crystal, symmetry, method, remark, bulk modulus K [GPa], observed
Sc8Ta, "I4/mmm, #139", PET-MAD-S 1.6 (machine-learned potential), -, 49, -
Co8Li3Si4Ti, "Pm-3m, #221", PET-OMat-S (machine-learned potential), -, 179, -
rock-salt ScP, Fm-3m, PBEsol, -, 104, -
Al4Fe5Ga, "P4/mmm, #123", PBEsol, -, 191, -
La3Ni7Cu2, C2/m, PBEsol, doubtful: it relaxed to a cell whose proportions differ from the given one's by over 8%, 127, -
CoNi4, "I4/m, #87", MEAM (force field), -, 194, -
AgLiO4S, "I-4, #82", PBEsol, -, 49, -
IrRhZnIn, P-43m, r2SCAN, -, 199, -
Cu7Pt4Rh, "P-3m1, #164", HSEsol, -, 213, -
ZrGeO4, I41/amd, PBEsol, -, 205, ZrGeO4 (I41/a): bulk modulus = 238 GPa
Mo4Ta4W3, "C2/m, #12", PET-OMAD-S (machine-learned potential), -, 240, -
Al6AsSb5, "P-62m, #189", r2SCAN, -, 69, -
V5WRu4, P4/mmm, SevenNet-l3i5 (machine-learned potential), -, 268, -
CaPtPdGa2, P4/nmm, PET-OMAD-S (machine-learned potential), -, 101, -
S4Sn3Te2, "C2/m, #12", r²SCAN+D3(BJ), -, 27, -
MgAgZn2, I-4m2, PBEsol, -, 79, -
Cs2Po5, "C2/m, #12", PET-MAD-S 1.6 (machine-learned potential), -, 19, -
CuMgY, "P-62m, #189", HSE06, -, 59, -
La5P4Sb, C2/m, PET-OMAD-S (machine-learned potential), -, 65, -
AlKO6Ti2, "C2/c, #15", MACE-MPA-0 (machine-learned potential), -, 68, -
Mg4SSeTe2, "I-4, #82", HSE06, -, 45, -
LaAu2In, P63/mmc, MACE-MPA-0 (machine-learned potential), -, 73, -
CrMoRu6, "P-6m2, #187", PBEsol, -, 326, -
TiVFeCo, F-43m, PBEsol, -, 216, -
Fe3Ni5, "Cmmm, #65", PET-OMat-S (machine-learned potential), -, 164, -
LaFe2PN, Cmcm, PBEsol, -, 192, -
GaTeY2, "Cmcm, #63", PBEsol, -, 70, -
CSc4Sn2, "I4/mmm, #139", PBEsol, -, 85, -
Ag3Ga2LaO6, "C2/m, #12", HSE06, -, 124, -
Al4SSe2Te3, "Cm, #8", r2SCAN, -, 25, -
C4NbTa3, "Pm-3m, #221", PBEsol, -, 340, -
Cu2YZr3, "P4mm, #99", PET-OMat-S (machine-learned potential), -, 87, -